Computed values

Within RPBE, Tl at the fcc Au Σ5 (310)[001] symmetric tilt GB (one solute per 0.54 nm² of boundary area) (remark: the same calculation in r2SCAN missed its lab check) is found to have an E_seg,min (from a bulk Au substitutional site, negative if bound) of -0.72 eV.